Task: estimate the r2SCAN result for a (101)-oriented surface of tetragonal DyOs2Si2 (I4/mmm) (terminated by Dy over Os and, on the other side, terminated by Os over Si).
Answer: average surface formation energy 2.63 J m⁻² and average of the principal surface stresses (mean of both faces, tension positive) 1.2 N/m

Q: What does HSE06 give for the (010) surface of BaBiO2Cl (Cmcm) (ending in Cl over Ba, from the bulk band edges)?
A: The IP is 6.52 eV.

Task: estimate the DD-RSH-CAM result for a Se monovacancy in trigonal SrCa2Se3 (P-3m1) (1b site (0, 0, 0.5)) (remark: further charges may be stable).
Answer: (+1/+2) level relative to the valence band maximum 1.91 eV, (+1/+2) level's depth below the conduction band minimum 1.70 eV, (0/+1) level relative to the valence band maximum 2.85 eV and (0/+1) level's depth below the conduction band minimum 0.76 eV

Q: What does r2SCAN give for a (001)-oriented surface of orthorhombic Sr2Ge (Pnma) (terminated by Sr over Ge)?
A: The outward displacement of the outermost Sr atoms relative to the slab centre is -0.08 Å.

Q: What does r2SCAN give for a (001)-oriented surface of tetragonal VAuAl (P4/nmm) (terminated by Au over Al)?
A: The WF is 4.59 eV.

Task: estimate the r²SCAN+rVV10 result for a substitutionally disordered alloy of Pt0.25Ni0.75Te2 (P-3m1).
Answer: average volume per atom 23.3 A^3/atom

Task: estimate the HSE06 result for a (311)-oriented surface of CdFe2O4 spinel ferrite (terminated by half a plane of O over O, from the bulk band edges).
Answer: IP 6.42 eV

Q: What does r²SCAN with HSE06 band edges give for a Dy monovacancy in double perovskite Ba2DySbO6 (remark: further charges may be stable)?
A: The unpaired electron count excluding 4f shells at charge +1 is 2, the unpaired electron count excluding 4f shells at charge -2 is 1 and the unpaired electron count excluding 4f shells at charge -3 is 0.00.

Q: What does r²SCAN+U give for a (101)-oriented surface of tetragonal Sr2MnGe2O7 (P-421m) (terminated by O (out of GeO2) over Sr, O, GeO (out of GeO2) and O, from the bulk band edges)?
A: The electron affinity χ is 2.39 eV.

Q: What does r²SCAN with HSE06 band edges give for interstitial H in AlSnSbO6 (P-31c)?
A: The (0/+1) level relative to the valence band maximum is 3.53 eV and the (0/+1) level's depth below the conduction band minimum is 0.03 eV.

Task: estimate the r²SCAN with HSE06 band edges result for a C monovacancy in monoclinic B4C (Cm) (site 2a: 0.2 0 0.99).
Answer: N_unpaired (q = +2) 0.00, N_unpaired (q = 0) 0.00, N_unpaired (q = -1) 1 and N_unpaired (q = -2) 0.00

Q: What does r²SCAN+rVV10 give for a (001)-oriented surface of monoclinic Ba2GeTe2S2 (P21/m) (terminated by Ba over Te and 2 S)?
A: The calculated surface band gap is 1.15 eV.